Computed values

Sr4BiI5 (space group No. 12) was studied in r2SCAN+rVV10, where its mass density equals 4.51 g/cm^3, its E_hull (compound itself excluded from the hull) equals 7 meV/atom and its cohesive energy per atom equals 3.52 eV per atom.

Within DFT (r2SCAN), L12 Mn3Ir (space group Pm-3m) is found to have a bulk modulus K of 143 GPa.

Within r2SCAN, with independent particles, Ac2ZnO2 (space group No. 139) is found to have a film k at 365 nm of 0.43 and an index of refraction of the film at 365 nm of 2.28.

the Mg4In5Al (100) surface (space group No. 83) was studied in DFT (r2SCAN), where its surface energy equals 0.55 J/m2.